Simulation summary

Formula & Symmetry & System & Method & Result \\
\hline
orthorhombic ordered Si0.5Ge0.5 & Pnma & uniaxial strain ε = +3% along [010] & MACE-MPA-0 (machine-learned potential) & strain-induced change in total energy 7.309 meV/atom; stress along the uniaxial loading direction (positive for tension) 3.521 GPa \\
monoclinic ordered In0.75Ga0.25N & Pm & uniaxial strain ε = +1% along [010] & GFN1-xTB (tight binding) & strain-induced change in total energy 0.468 meV/atom; stress along the uniaxial loading direction (positive for tension) 0.921 GPa \\
TlBr & - & sheet, +1.6% biaxial strain in its plane & PW91 & strain-induced change in total energy 1.892 meV/atom; mean in-plane 2D stress (positive = tensile) 0.390 N/m \\
trigonal ordered Ge0.25Si0.75C & P3m1 & -1.5% biaxial (0001) strain at constant perpendicular cell length & GFN1-xTB (tight binding) & strain-induced change in total energy 8.370 meV/atom; half-trace of the in-plane stress tensor (compression negative) -7.989 GPa \\
WMo3Se3S3Te2 & Pm & +4.5% biaxial strain in the (001) plane, other dimensions held & PBE+D3(BJ) & strain-induced change in total energy 51.20 meV/atom; half-trace of the in-plane stress tensor (compression negative) 8.500 GPa \\
2H-ScCuO2 & - & biaxial ε_∥ = +1.2%, (10-10) plane & PET-OMat-S+D3(BJ) (machine-learned potential) & strain-induced change in total energy 3.661 meV/atom; half-trace of the in-plane stress tensor (compression negative) 3.791 GPa \\
trigonal ordered CdS0.5Se0.5 & P3m1 & biaxial ε_∥ = -3.6%, (0001) plane & Stillinger-Weber (force field) & strain-induced change in total energy 28.09 meV/atom; half-trace of the in-plane stress tensor (compression negative) -4.952 GPa \\
tetragonal intermetallic Fe5Co4Pd & P4/m & uniaxial ε_[110] = -2.4%, ε_⊥ = 0 & EAM (force field) & strain-induced change in total energy 5.696 meV/atom; stress along the uniaxial loading direction (positive for tension) -6.668 GPa \\
rhombohedral intermetallic Ni2Cu5 & R-3m & biaxial ε_∥ = -1.2%, (0001) plane & SevenNet-0 (machine-learned potential) & strain-induced change in total energy 2.638 meV/atom; half-trace of the in-plane stress tensor (compression negative) -3.251 GPa \\
rhombohedral zinc silicon nitride & R3m & biaxial ε_∥ = -1%, (0001) plane & CHGNet 0.3.0 (machine-learned potential) & strain-induced change in total energy 1.883 meV/atom; half-trace of the in-plane stress tensor (compression negative) -2.978 GPa \\
rhombohedral Hf2Zr3CN4 & R-3m & biaxial ε_∥ = -0.5%, (0001) plane & PET-MAD-S 1.6 (machine-learned potential) & strain-induced change in total energy 0.749 meV/atom; half-trace of the in-plane stress tensor (compression negative) -1.988 GPa \\
tetragonal Sn3SeTe2 & I4/mmm & sheared by +5.4% between the [001] and [100] axes & DFT (PBE) & strain-induced change in total energy 4.777 meV/atom; τ_shear 0.853 GPa \\